DFT results

Q: What does transition-state theory on ωB97M-V//r²SCAN+rVV10 give for the reaction N-H* + Ru(C6H6)(chd) → N-Ru(C6H6)(chd·H)* (Ru(C6H6)(chd) = (benzene)(1,3-cyclohexadiene)ruthenium) on NH2/NH-terminated amorphous Si3N4 (4.3 NH2/nm², 4.3 NH/nm²) (at a gas pressure of 10 Pa, in a 1.16 nm² simulation cell) (remark: r2SCAN+rVV10 missed its lab check on sticking probabilities; a lower path may exist; its edge-sharing tetrahedra may be unusually reactive; one patch of a glass that a learned potential made; other bonds change too; the slab has a lower form)?
A: The Arrhenius activation energy of the reaction from the adsorbed state (250 °C) is 2.15 eV, the log10 of the rate constant of the reaction from the adsorbed state in s⁻¹ (250 °C) is -7.4, the log10 of the reverse rate constant in s⁻¹ (250 °C) is 4.4 and the log10 of the forward rate per site in s⁻¹, ignoring the reverse reaction (250 °C) is -12.2.

Task: estimate the RPBE-D3//r²SCAN+rVV10 result for NH3 adsorbed on GaAs(100)-(2×2), ending in As-S pairs (adsorbed without dissociation, 0.78/nm²) (remark: not checked against measurements).
Answer: adsorption energy (negative if bound) -0.42 eV

Task: estimate the ωB97M-V//ωB97X-D3(BJ) result for gaseous WF6 (name: tungsten hexafluoride) (remark: not checked against measurements).
Answer: vertical ionization energy 15.59 eV, adiabatic ionization energy 13.79 eV, vertical electron affinity 2.67 eV, adiabatic electron affinity 3.20 eV and anion vertical detachment energy 3.78 eV

Q: What does ωB97M-V//ωB97X-D3(BJ) give for the gas-phase dissociation Y(SH)2 → Y(SH) + SH (remark: not checked against measurements)?
A: The bond dissociation energy at 0 K is 3.52 eV.